Computed values

Cu₅Fe₃S₆Cl₂ (space group P6₃mc) was studied in DFT (r2SCAN), where its density equals 4.22 g/cm^3, its energy above the convex hull of competing phases equals 11 meV/atom and its E_coh equals 3.92 eV/atom.

Within r2SCAN+rVV10, AgScSe₂ (space group R3m) is found to have a density of 5.51 g/cm^3, an energy above the convex hull of competing phases of 25 meV/atom and an E_coh of 4.46 eV/atom. In experiments on AgScSe2 (orthorhombic, AgErSe2 type, P212121), the density is 5.33 g/cm³ (X-ray density).

cubic perovskite KBiO₃ (space group Pm-3m) was studied in DFT (r2SCAN), where its density equals 6.66 g/cm^3, its energy above the convex hull of competing phases equals 74 meV/atom, its E_coh equals 3.55 eV/atom and its electronic density of states at the Fermi level N(E_F) equals 0.40 per eV per atom.

Within DFT (r2SCAN), Zr₂TaB₆ (space group P6/mmm) is found to have a density of 8.03 g/cm^3, an energy above the convex hull of competing phases of 4 meV/atom, an E_coh of 7.22 eV/atom and an electronic density of states at the Fermi level N(E_F) of 0.20 per eV per atom.

TbPt3Ge4 (space group R-3m) was studied in DFT (r2SCAN), where its density equals 11.48 g/cm^3, its energy above the convex hull of competing phases equals 83 meV/atom and its electronic density of states at the Fermi level N(E_F) equals 0.23 per eV per atom.

Within DFT-PBE, SrZnAl₂Si (space group I4mm) is found to have a density of 3.84 g/cm^3, an energy above the convex hull of competing phases of -15 meV/atom, an E_coh of 3.14 eV/atom and an electronic density of states at the Fermi level N(E_F) of 0.30 per eV per atom.

Within DFT (r2SCAN), KAg₂F₇ (space group C2/c) is found to have a density of 4.31 g/cm^3, an energy above the convex hull of competing phases of 15 meV/atom and an E_coh of 2.88 eV/atom.

Fe₄Co₂B₃ (space group I4/mcm) was studied in DFT (r2SCAN), where its density equals 7.70 g/cm^3, its energy above the convex hull of competing phases equals 34 meV/atom, its E_coh equals 5.41 eV/atom and its electronic density of states at the Fermi level N(E_F) equals 0.59 per eV per atom.

Hf5Al3B (space group P63/mcm) was studied in DFT (r2SCAN), where its density equals 9.99 g/cm^3, its energy above the convex hull of competing phases equals 57 meV/atom, its E_coh equals 5.89 eV/atom and its electronic density of states at the Fermi level N(E_F) equals 0.63 per eV per atom.

ScB₂CO₆ (space group P-1) was studied in DFT (r2SCAN), where its density equals 2.64 g/cm^3, its energy above the convex hull of competing phases equals 134 meV/atom and its E_coh equals 6.56 eV/atom.

Within r2SCAN+rVV10, La2AuP2O (space group C2/m) is found to have a density of 7.32 g/cm^3, an energy above the convex hull of competing phases of -63 meV/atom, an E_coh of 5.67 eV/atom and an electronic density of states at the Fermi level N(E_F) of 0.03 per eV per atom.

Within DFT (r2SCAN), EuMoO₃N (space group Cc) is found to have a density of 6.53 g/cm^3 and an E_coh of 5.70 eV/atom.

RbAlSi (space group P4/nmm) was studied in r2SCAN+rVV10, where its density equals 2.96 g/cm^3, its E_coh equals 3.26 eV/atom and its electronic density of states at the Fermi level N(E_F) equals 0.155 per eV per atom.

Within r2SCAN+rVV10, Ba₂PtI₂ (space group P-3m1) (no spin) is found to have a density of 5.71 g/cm^3 and an E_coh of 4.12 eV/atom.

Within DFT-PBE, MgCr₂S₄ (space group Fd-3m) is found to have a density of 3.21 g/cm^3, an energy above the convex hull of competing phases of 3 meV/atom and an E_coh of 4.07 eV/atom.

Within DFT (r2SCAN), CePdP (space group P63/mmc) is found to have a density of 7.49 g/cm^3, an E_coh of 5.20 eV/atom and an electronic density of states at the Fermi level N(E_F) of 0.28 per eV per atom.

Cs2NaGdCl6 (space group Fm-3m) was studied in DFT-PBE, where its density equals 3.33 g/cm^3, its energy above the convex hull of competing phases equals -17 meV/atom and its E_coh equals 3.66 eV/atom. In the lab, it shows a density of 3.52 g/cm³.

Within r2SCAN+U, orthorhombic perovskite LaMnO₃ is found to have a density of 6.62 g/cm^3, an energy above the convex hull of competing phases of -35 meV/atom and an electronic density of states at the Fermi level N(E_F) of 0.09 per eV per atom. Experiment gives it a density of 6.89 g/cm³ (pseudocubic distorted perovskite, calculated from crystal structure).

Within DFT (r2SCAN), LiNiIr₂ (space group Imm2) is found to have a density of 14.76 g/cm^3, an energy above the convex hull of competing phases of 35 meV/atom, an E_coh of 5.25 eV/atom and an electronic density of states at the Fermi level N(E_F) of 0.77 per eV per atom.

SrMgTiO₄ (space group Aem2) was studied in DFT (r2SCAN), where its density equals 4.40 g/cm^3, its energy above the convex hull of competing phases equals 69 meV/atom and its E_coh equals 6.04 eV/atom.

TiCoH₅ (space group P4/mmm) was studied in DFT (r2SCAN), where its density equals 4.65 g/cm^3, its energy above the convex hull of competing phases equals 193 meV/atom, its E_coh equals 3.05 eV/atom and its electronic density of states at the Fermi level N(E_F) equals 0.24 per eV per atom.

pyroxene CaMnGe₂O₆ was studied in DFT (r2SCAN), where its density equals 4.51 g/cm^3, its energy above the convex hull of competing phases equals -4 meV/atom and its E_coh equals 5.24 eV/atom.

Within r2SCAN+D4, BiO₂ (space group C2/c) is found to have a density of 9.40 g/cm^3 and an energy above the convex hull of competing phases of 33 meV/atom.

Within DFT (r2SCAN), RbNbF6 (space group Fm-3m) is found to have a density of 2.31 g/cm^3, an energy above the convex hull of competing phases of 17 meV/atom and an E_coh of 4.94 eV/atom.

Within rev-vdW-DF2, Li2CaThSe4 (space group Pm) is found to have a density of 4.71 g/cm^3 and an energy above the convex hull of competing phases of 58 meV/atom.

Cu₄Re₃O₁₃ (space group P-42m) was studied in DFT (r2SCAN), where its density equals 2.99 g/cm^3, its energy above the convex hull of competing phases equals 100 meV/atom, its E_coh equals 5.03 eV/atom and its electronic density of states at the Fermi level N(E_F) equals 0.50 per eV per atom.

TiMoBe4 (space group F-43m) was studied in DFT (r2SCAN), where its density equals 4.69 g/cm^3, its energy above the convex hull of competing phases equals 39 meV/atom, its E_coh equals 4.51 eV/atom and its electronic density of states at the Fermi level N(E_F) equals 0.49 per eV per atom.

Within DFT (r2SCAN), Co₂PtBe₂ (space group I4/mmm) is found to have a density of 10.65 g/cm^3, an E_coh of 4.92 eV/atom and an electronic density of states at the Fermi level N(E_F) of 0.582 per eV per atom.

Within DFT (r2SCAN), MnAl₂ (space group I4/mmm) is found to have a density of 4.19 g/cm^3 and an electronic density of states at the Fermi level N(E_F) of 0.352 per eV per atom.

Within r2SCAN+U, La₂Be₂GeO₇ (space group P-42₁m) (no spin) is found to have a density of 5.45 g/cm^3.

SrPdTl₂ (space group Cmcm) was studied in r2SCAN+rVV10, where its density equals 9.93 g/cm^3, its energy above the convex hull of competing phases equals -29 meV/atom, its E_coh equals 3.27 eV/atom and its electronic density of states at the Fermi level N(E_F) equals 0.50 per eV per atom.

Within r2SCAN+rVV10, In₆SCl₄ (space group P4/mnc) is found to have a density of 4.75 g/cm^3, an energy above the convex hull of competing phases of 54 meV/atom and an E_coh of 3.01 eV/atom.